DFT results

ZrHfCO (P4/mmm)
functional: PET-OMAD-S (machine-learned potential)
elastic stiffness constant C$_{44}$: 80.35 GPa
ν (Hill average): 0.276
speed of sound (longitudinal, polycrystalline): 5.979 km/s
polycrystalline transverse sound velocity: 3.324 km/s
θ$_D$^el: 481.3 K

TiNiSi2 (P4/nmm)
functional: PET-OMAD-S (machine-learned potential)
elastic stiffness constant C$_{44}$: 115.2 GPa
ν (Hill average): 0.232
speed of sound (longitudinal, polycrystalline): 7.075 km/s
polycrystalline transverse sound velocity: 4.181 km/s
θ$_D$^el: 586.0 K

Ni$_5$Co (P4/mmm)
functional: MACE-MPA-0 (machine-learned potential)
elastic stiffness constant C$_{44}$: 138.5 GPa
ν (Hill average): 0.300
speed of sound (longitudinal, polycrystalline): 6.287 km/s
polycrystalline transverse sound velocity: 3.363 km/s
θ$_D$^el: 503.8 K

RaLi$_4$Sb$_2$ (R$\bar{3}$m)
functional: PET-MAD-S 1.6 (machine-learned potential)
elastic stiffness constant C$_{44}$: 13.52 GPa
ν (Hill average): 0.213
speed of sound (longitudinal, polycrystalline): 3.438 km/s
polycrystalline transverse sound velocity: 2.076 km/s
θ$_D$^el: 230.9 K

ordered Sn$_{0.5}$Ge$_2$Si$_{0.5}$N$_4$ (R3m)
functional: PET-OMat-S (machine-learned potential)
elastic stiffness constant C$_{44}$: 140.7 GPa
ν (Hill average): 0.204
Vickers hardness (empirical model): 23.21 GPa
speed of sound (longitudinal, polycrystalline): 8.155 km/s
polycrystalline transverse sound velocity: 4.972 km/s
θ$_D$^el: 747.0 K

LiCu2VSe4 (P-42m)
functional: PET-OMAD-S (machine-learned potential)
elastic stiffness constant C$_{44}$: 3.02 GPa
ν (Hill average): 0.312

Ag$_2$PdCa$_3$ (P4/mmm)
functional: PET-MAD-S 1.6 (machine-learned potential)
elastic stiffness constant C$_{44}$: 20.89 GPa
ν (Hill average): 0.326
speed of sound (longitudinal, polycrystalline): 3.783 km/s
polycrystalline transverse sound velocity: 1.921 km/s
θ$_D$^el: 223.1 K

GeSi7C8 (P-4m2)
functional: PET-OMAD-S+D3(BJ) (machine-learned potential)
elastic stiffness constant C$_{44}$: 219.8 GPa
ν (Hill average): 0.188
Vickers hardness (empirical model): 25.66 GPa
speed of sound (longitudinal, polycrystalline): 10.98 km/s
polycrystalline transverse sound velocity: 6.809 km/s
θ$_D$^el: 1026 K

ordered Cd$_{0.25}$Hg$_{0.25}$Zn$_{0.5}$Se (P$\bar{4}$2m)
functional: Stillinger-Weber (force field)
elastic stiffness constant C$_{44}$: 26.98 GPa
ν (Hill average): 0.309
speed of sound (longitudinal, polycrystalline): 3.856 km/s
polycrystalline transverse sound velocity: 2.026 km/s
θ$_D$^el: 230.0 K

gold(I) bromide (I4$_1$/amd)
functional: DFT (PBEsol)
elastic stiffness constant C$_{44}$: -0.80 GPa

ordered Cd$_{0.8}$Hg$_{0.2}$Se (I$\bar{4}$)
functional: Stillinger-Weber (force field)
elastic stiffness constant C$_{44}$: 32.96 GPa
ν (Hill average): 0.273
speed of sound (longitudinal, polycrystalline): 3.817 km/s
polycrystalline transverse sound velocity: 2.133 km/s
θ$_D$^el: 233.4 K

MgPdPtZr (F$\bar{4}$3m)
functional: HSE03
elastic stiffness constant C$_{44}$: 55.66 GPa
ν (Hill average): 0.376
speed of sound (longitudinal, polycrystalline): 4.418 km/s
polycrystalline transverse sound velocity: 1.967 km/s
θ$_D$^el: 255.8 K